Task: estimate the r²SCAN result for the Sr-Pt-Sn compound Sr2Pt2Sn (C2/c).
Answer: Sr 4d projected DOS at the Fermi level (states/eV per Sr atom) 0.40, Pt 5d projected DOS at the Fermi level (states/eV per Pt atom) 0.31, Sn 5s projected DOS at the Fermi level (states/eV per Sn atom) 0.032 and Sn 5p projected DOS at the Fermi level (states/eV per Sn atom) 0.73

Q: What does r²SCAN give for the Ti-Nb-Pd compound TiNbPd4 (Pmmm)?
A: The Ti 3d projected DOS at the Fermi level (states/eV per Ti atom) is 1.17, the Nb 4d projected DOS at the Fermi level (states/eV per Nb atom) is 1.27 and the Pd 4d projected DOS at the Fermi level (states/eV per Pd atom) is 0.24.

Q: What does r²SCAN give for Pd4AgAu (P2/c)?
A: The Pd 4d projected DOS at the Fermi level (states/eV per Pd atom) is 1.58, the Ag 4d projected DOS at the Fermi level (states/eV per Ag atom) is 0.14 and the Au 5d projected DOS at the Fermi level (states/eV per Au atom) is 0.35.

Task: estimate the r2SCAN+rVV10 result for As3La8Se4Te (R-3m).
Answer: La 5d projected DOS at the Fermi level (states/eV per La atom) 0.55, La 4f projected DOS at the Fermi level (states/eV per La atom) 0.10, As 4s projected DOS at the Fermi level (states/eV per As atom) 0.001, As 4p projected DOS at the Fermi level (states/eV per As atom) 0.060, Te 5s projected DOS at the Fermi level (states/eV per Te atom) 0.001 and Te 5p projected DOS at the Fermi level (states/eV per Te atom) 0.065

Task: estimate the r²SCAN result for the Ni-Cu-Au compound Ni2Cu8Au (C2/m).
Answer: Ni 3d projected DOS at the Fermi level (states/eV per Ni atom) 0.97, Cu 3d projected DOS at the Fermi level (states/eV per Cu atom) 0.12 and Au 5d projected DOS at the Fermi level (states/eV per Au atom) 0.075

Task: estimate the r²SCAN result for Y2Ru5B4 (Fmmm).
Answer: Y 4d projected DOS at the Fermi level (states/eV per Y atom) 0.36, Ru 4d projected DOS at the Fermi level (states/eV per Ru atom) 0.93 and B 2p projected DOS at the Fermi level (states/eV per B atom) 0.23

Task: estimate the r²SCAN result for ordered Hf1.5Zr0.5Rh (P4mm).
Answer: Hf 5d projected DOS at the Fermi level (states/eV per Hf atom) 0.55, Zr 4d projected DOS at the Fermi level (states/eV per Zr atom) 0.60 and Rh 4d projected DOS at the Fermi level (states/eV per Rh atom) 0.59

Q: What does r²SCAN give for MgScNb2N4 (P2/m)?
A: The Sc 3d projected DOS at the Fermi level (states/eV per Sc atom) is 0.22, the Nb 4d projected DOS at the Fermi level (states/eV per Nb atom) is 1.06 and the N 2p projected DOS at the Fermi level (states/eV per N atom) is 0.16.

Task: estimate the r2SCAN+rVV10 result for Y4N3 (R-3m).
Answer: Y 4d projected DOS at the Fermi level (states/eV per Y atom) 0.36 and N 2p projected DOS at the Fermi level (states/eV per N atom) 0.025

Task: estimate the r²SCAN result for the Mg-Mn-Al compound Mg14MnAl (Amm2).
Answer: Mn 3d projected DOS at the Fermi level (states/eV per Mn atom) 0.67 and Al 3p projected DOS at the Fermi level (states/eV per Al atom) 0.42

Task: estimate the r²SCAN result for the V-Mn-Ga compound V2Mn3Ga (Cmmm).
Answer: V 3d projected DOS at the Fermi level (states/eV per V atom) 0.32, Mn 3d projected DOS at the Fermi level (states/eV per Mn atom) 0.32, Ga 4s projected DOS at the Fermi level (states/eV per Ga atom) 0.049 and Ga 4p projected DOS at the Fermi level (states/eV per Ga atom) 0.24

Q: What does r²SCAN give for the Eu-Pd-Pt compound EuPd2Pt3 (P6/mmm)?
A: The Eu 5d projected DOS at the Fermi level (states/eV per Eu atom) is 0.12, the Eu 4f projected DOS at the Fermi level (states/eV per Eu atom) is 3.69, the Pd 4d projected DOS at the Fermi level (states/eV per Pd atom) is 0.59 and the Pt 5d projected DOS at the Fermi level (states/eV per Pt atom) is 0.69.

Q: What does r²SCAN give for the Sc-Nb-Mn compound ScNb4Mn5 (P4/mmm)?
A: The Sc 3d projected DOS at the Fermi level (states/eV per Sc atom) is 1.19, the Nb 4d projected DOS at the Fermi level (states/eV per Nb atom) is 0.45 and the Mn 3d projected DOS at the Fermi level (states/eV per Mn atom) is 0.52.

Task: estimate the r²SCAN result for ScNiAs (scandium nickel arsenide) (Pnma).
Answer: Sc 3d projected DOS at the Fermi level (states/eV per Sc atom) 0.080, Ni 3d projected DOS at the Fermi level (states/eV per Ni atom) 0.045, As 4s projected DOS at the Fermi level (states/eV per As atom) 0.001 and As 4p projected DOS at the Fermi level (states/eV per As atom) 0.010

Q: What does r²SCAN give for the Mn-Ni-Zn compound MnNi12Zn3 (P4/mmm)?
A: The Mn 3d projected DOS at the Fermi level (states/eV per Mn atom) is 0.42, the Ni 3d projected DOS at the Fermi level (states/eV per Ni atom) is 0.68 and the Zn 3d projected DOS at the Fermi level (states/eV per Zn atom) is 0.026.

Task: estimate the r²SCAN result for the Nb-W-Ir compound NbWIr2 (P4/mmm).
Answer: Nb 4d projected DOS at the Fermi level (states/eV per Nb atom) 0.63, W 5d projected DOS at the Fermi level (states/eV per W atom) 0.87 and Ir 5d projected DOS at the Fermi level (states/eV per Ir atom) 0.39

Task: estimate the r²SCAN result for the Zr-Ni compound Zr4Ni (P-1).
Answer: Zr 4d projected DOS at the Fermi level (states/eV per Zr atom) 0.97 and Ni 3d projected DOS at the Fermi level (states/eV per Ni atom) 0.43

Task: estimate the r²SCAN result for the Ba-Ag-Au compound BaAg2Au3 (Cmcm).
Answer: Ba 5d projected DOS at the Fermi level (states/eV per Ba atom) 0.37, Ag 4d projected DOS at the Fermi level (states/eV per Ag atom) 0.052 and Au 5d projected DOS at the Fermi level (states/eV per Au atom) 0.057

Q: What does r²SCAN give for the Sr-Mg-Sn compound Sr3Mg3Sn8 (Immm)?
A: The Sr 4d projected DOS at the Fermi level (states/eV per Sr atom) is 0.35, the Sn 5s projected DOS at the Fermi level (states/eV per Sn atom) is 0.067 and the Sn 5p projected DOS at the Fermi level (states/eV per Sn atom) is 0.39.

Q: What does r2SCAN+rVV10 give for BaOSb2Sc2 (P4/mmm)?
A: The Ba 5d projected DOS at the Fermi level (states/eV per Ba atom) is 0.068, the Sc 3d projected DOS at the Fermi level (states/eV per Sc atom) is 0.23, the Sb 5s projected DOS at the Fermi level (states/eV per Sb atom) is 0.004, the Sb 5p projected DOS at the Fermi level (states/eV per Sb atom) is 0.16 and the O 2p projected DOS at the Fermi level (states/eV per O atom) is 0.021.

Task: estimate the r²SCAN result for Ti5NbGa3 (P63/mcm).
Answer: Ti 3d projected DOS at the Fermi level (states/eV per Ti atom) 0.68, Nb 4d projected DOS at the Fermi level (states/eV per Nb atom) 0.34, Ga 4s projected DOS at the Fermi level (states/eV per Ga atom) 0.012 and Ga 4p projected DOS at the Fermi level (states/eV per Ga atom) 0.10

Q: What does r2SCAN+rVV10 give for Cs2PaNpSe6 (cesium protactinium neptunium selenide) (Fm-3m)?
A: The Pa 6d projected DOS at the Fermi level (states/eV per Pa atom) is 0.009, the Pa 5f projected DOS at the Fermi level (states/eV per Pa atom) is 0.19, the Np 6d projected DOS at the Fermi level (states/eV per Np atom) is 0.030, the Np 5f projected DOS at the Fermi level (states/eV per Np atom) is 1.02 and the Se 4p projected DOS at the Fermi level (states/eV per Se atom) is 0.83.

Q: What does r²SCAN give for the Mn-Cu-Zn compound Mn2CuZn9 (P-1)?
A: The Mn 3d projected DOS at the Fermi level (states/eV per Mn atom) is 0.79, the Cu 3d projected DOS at the Fermi level (states/eV per Cu atom) is 0.092 and the Zn 3d projected DOS at the Fermi level (states/eV per Zn atom) is 0.009.

Q: What does r²SCAN give for BaSrInSn (Amm2)?
A: The Ba 5d projected DOS at the Fermi level (states/eV per Ba atom) is 0.47, the Sr 4d projected DOS at the Fermi level (states/eV per Sr atom) is 0.30, the In 5s projected DOS at the Fermi level (states/eV per In atom) is 0.014, the In 5p projected DOS at the Fermi level (states/eV per In atom) is 0.66, the Sn 5s projected DOS at the Fermi level (states/eV per Sn atom) is 0.001 and the Sn 5p projected DOS at the Fermi level (states/eV per Sn atom) is 0.18.